insertion reaction MoOCl4 + SiH2 → MoO(SiH2Cl)Cl3 in the gas phase
functional: ωB97M-V//ωB97X-D3(BJ)
remark: this method missed its lab check on transition metals' reaction enthalpies; a species has a lower, rearranged form
Δ_rH(298 K): -299.4 kJ/mol
ΔG of reaction at 100 °C and 1 bar: -242.9 kJ/mol
ΔG of reaction at 200 °C and 1 bar: -227.1 kJ/mol
ΔG of reaction at 300 °C and 1 bar: -211.3 kJ/mol
ΔG of reaction at 400 °C and 1 bar: -195.5 kJ/mol

beta-Ga2O3, chromium replacing gallium (Cr_Ga), lowest formation energy configuration for each q
functional: r2SCAN
remark: the supercell may bias an open shell's anisotropy; not checked against measurements
dE_f/dε for biaxial strain in the (001) plane, tension positive, q = 0: -3 meV/%
dE_f/dε (uniaxial stress ∥ [100], tensile ε > 0, q = 0): -1 meV/%

an O vacancy near the interface of amorphous ZrO2 on amorphous Al2O3, 5.7 Å into the amorphous ZrO2 from interface 1, at a site bonded to 3 Zr
functional: HSE06
remark: one site in one model
net spin moment of the cell at charge +1: 1 μ_B
smallest Zr-Zr interatomic distance across the vacant site (charge state +1): 3.84 Å
maximum on-site spin moment from Hirshfeld partitioning, on Zr, charge state +1: 0.54 μ_B

CH2CNCH2 adsorbed on Al-terminated RuAl(100)
functional: rev-vdW-DF2
shortest C-Al distance (adsorbate C, surface Al): 2.04 Å
shortest N-Al distance (adsorbate N, surface Al): 1.97 Å
C–H bond distance in the adsorbate: 1.10 Å
C–C bond length in the adsorbate: 1.45 Å
longest C-N bond length in the adsorbate: 1.46 Å